At the WC level, tetragonal Ru$_{2}$NiCuAl$_{2}$ (P4mm) (external pressure of 20 GPa) shows a mean atomic volume of 11.6 Å³/atom.

At the PBEsol level, PbSn2ZnS4 (P2/m) shows a density of states N(E) averaged over approximately E$_{F}$ ± 0.2 eV of 0.096 states/eV per atom.

At the PET-OMat-S (machine-learned potential) level, orthorhombic LaCoSi$_{2}$ (Cmcm) shows a mean atomic volume of 18.0 Å³/atom.

According to LDA, tetragonal LaMnTiSn$_{2}$ (I$\bar{4}$m2) (remark: doubtful; without LO-TO splitting) has a highest phonon wavenumber at q = 0 (without LO–TO splitting) of 271 1/cm.

At the r²SCAN level, rhombohedral CrNiF$_{6}$ (R$\bar{3}$) ((0001)-plane biaxial strain: -3%) shows a magnetic moment of 0.00 Bohr magnetons per atom.

According to SevenNet-0 (machine-learned potential), hexagonal V$_{5}$Ta (P$\bar{6}$2m) (remark: without LO-TO splitting) has a highest phonon wavenumber at q = 0 (without LO–TO splitting) of 188 1/cm.

According to PBEsol, monoclinic Ge$_{2}$SnO$_{4}$ (C2/m) has a CBM effective mass of 0.41 m_e.

According to DD-r²SCANH, tetragonal Rb$_{5}$RhTeO$_{2}$ (P4/mmm) (in the Rb$_{5}$RhSeO$_{2}$ lattice) has a magnetic moment of 0.22 Bohr magnetons per atom.

According to MACE-MPA-0 (machine-learned potential), orthorhombic RuPd$_{4}$PtSi$_{3}$ (Amm2) (remark: without LO-TO splitting) has a highest phonon wavenumber at q = 0 (without LO–TO splitting) of 370 1/cm.

According to PET-OMAD-S (machine-learned potential), monoclinic BiInSb$_{2}$Te$_{6}$ (C2) (C2 site ordering, fraction of unlike pairs = 58%) has a θ$_{D}$ from the mean sound velocity of 130.4 K.

At the PBEsol level, orthorhombic MnCo$_{2}$Al$_{2}$Ga$_{2}$ (F222) shows a magnetic moment of 0.22 Bohr magnetons per atom.

According to SCAN+rVV10, tetragonal CrFe$_{2}$Ni$_{5}$ (I4/mmm) ((001)-plane biaxial strain: -3%) has a magnetic moment of 1.29 Bohr magnetons per atom.

According to PBEsol, tetragonal Mn$_{5}$MoSi$_{2}$ (P$\bar{4}$m2) has a mean atomic volume of 11.4 Å³/atom.

At the r²SCAN level, tetragonal Ta$_{8}$Cr (I4/mmm) shows a mean atomic volume of 17.3 Å³/atom.

At the PBEsol level, Pd2MnGa (Fm-3m) (at 20 GPa) shows a cell parameter a of 5.911 Å, a volumetric mass density of 10.86 g/cm^3, an average distance from each atom to its closest neighbor of 2.559 Å, a shortest Mn–neighbor distance in the first coordination shell of 2.559 Å, a maximum distance from Mn to its first-shell neighbors of 2.559 Å and a dilatation ΔV/V of -8.915 %. Experimentally, Pd2MnGa (L2_1, Fm-3m) at ambient pressure has a = 6.18 Å.

According to r²SCAN, tetragonal KMn$_{4}$As$_{3}$ (P4/mmm) (remark: doubtful) has a lattice constant c of 9.909 Å.

At the PBEsol level, LuIrAl (P-62m) shows a mean atomic volume of 18.0 Å³/atom.

According to PET-OMAD-S (machine-learned potential), rhombohedral Cd$_{4}$MgSTe$_{4}$ (R3m) has an elastic stiffness coefficient c$_{44}$ of 10.83 GPa, a ν$_{VRH}$ of 0.359, a polycrystalline longitudinal sound velocity of 3.326 km/s, a polycrystalline transverse sound velocity of 1.561 km/s and a θ$_{D}$ from the mean sound velocity of 164.7 K.

At the PBEsol level, orthorhombic ScMnSi (Pnma) (in the ScMnGe lattice) shows an average distance from each atom to its closest neighbor of 2.535 Å and a mean distance between the silicon site and the 9 closest atoms of 2.639 Å.

According to rev-vdW-DF2, TlPb2F5 (I4/mmm) has a lowest optical phonon frequency at Γ (imaginary shown as negative) of 34.41 1/cm.

According to HSE06, tetragonal Ru$_{2}$CoAl$_{3}$ (P4/mmm) has a density of states N(E) averaged over approximately E$_{F}$ ± 0.2 eV of 0.293 states/eV per atom.

According to PBEsol, cubic potassium hexafluoroantimonate(V) (KSbF$_{6}$) (Fm$\bar{3}$m) (+1% [001] uniaxial strain) has a volumetric mass density of 2.443 g/cm^3, an average distance from each atom to its closest neighbor of 1.995 Å, a shortest F–neighbor distance in the first coordination shell of 1.907 Å, a maximum distance from F to its first-shell neighbors of 1.907 Å and an average strain perpendicular to the loading direction of -0.070 %. Experiment gives unstrained KSbF6 (cubic, Ia-3) a density of 3.457 g/cm³.

According to MACE-MPA-0 (machine-learned potential), orthorhombic Cr$_{5}$Fe$_{3}$ (Cmmm) (remark: without LO-TO splitting) has a highest phonon wavenumber at q = 0 (without LO–TO splitting) of 264 1/cm.

At the HSE06 level, Cs2KBiBr6 (Fm-3m) shows a calculated E$_{g}$ (direct) of 4.307 eV.

At the r²SCAN+rVV10 level, orthorhombic Cr$_{2}$B$_{3}$ (Cmcm) shows a ΔE$_{f}$ of -0.35 eV atom⁻¹.

According to HSE06, cubic strontium ferrate(IV) ((111)-plane biaxial strain: -1%) has a density of states N(E) averaged over approximately E$_{F}$ ± 0.2 eV of 0.067 states/eV per atom, a spin polarization ratio near the Fermi energy of 100 % and a highest spin magnetic moment among all atomic sites of 3.664 Bohr magnetons. In experiments on unstrained SrFeO3 (cubic perovskite, Pm-3m), the ordered moment is 2.7 μB (for Fe, 77 K, stoichiometric, helical order).

At the r²SCAN+D3(BJ) level, rhombohedral AlGaS$_{3}$ (R3m) shows a hole effective mass m$_{h}$* harmonically averaged over directions of 0.579 m_e.

At the PET-OMAD-S (machine-learned potential) level, monoclinic SnLaCuAsP (Cm) shows a mean atomic volume of 22.7 Å³/atom.

According to PBEsol, tetragonal RuSi$_{2}$ (P4/mmm) has a volumetric mass density of 6.144 g/cm^3, an average distance from each atom to its closest neighbor of 2.373 Å, a cell parameter a of 2.848 Å, a lattice constant c of 5.238 Å and a mean distance between the ruthenium site and the 8 closest atoms of 2.489 Å.

At the r²SCAN level, tetragonal Nb$_{2}$Co$_{5}$NiAl$_{4}$ (I4/mmm) shows a density of states N(E) averaged over approximately E$_{F}$ ± 0.4 eV of 0.511 states/eV per atom, an arithmetic mean of the Voigt and Reuss shear moduli of 114.3 GPa, an isotropic Young's modulus in the Voigt–Reuss–Hill (VRH) scheme of 289.0 GPa, an elastic stiffness coefficient c$_{11}$ of 344.2 GPa, an elastic stiffness coefficient c$_{12}$ of 124.3 GPa and an elastic stiffness coefficient c$_{13}$ of 140.6 GPa.

At the PET-OMat-S (machine-learned potential) level, rhombohedral Ga$_{4}$AlN$_{2}$As$_{3}$ (R3m) (external pressure of 10 GPa) shows a mean atomic volume of 16.6 Å³/atom.

According to vdW-DF2, rhombohedral Bi$_{2}$SSe$_{2}$ (R3m) has a ΔE$_{f}$ of -0.40 eV atom⁻¹.